zeta-Nb2O5, point defect W_i by r2SCAN meta-GGA -> shortest W–O bond length, q = +2 1.94 Å, shortest W–O bond length, q = 0 2.02 Å
HfSiO4 (I4_1/amd, No. 141), point defect W_Si by DD-RSH-CAM -> shortest W–O bond length, q = +2 1.73 Å, distance of the W atom from the lattice site, charge +2 0.00 Å, shortest W–O bond length, q = +1 1.79 Å, distance of the W atom from the lattice site, charge +1 0.00 Å, shortest W–O bond length, q = 0 1.83 Å, distance of the W atom from the lattice site, charge 0 0.04 Å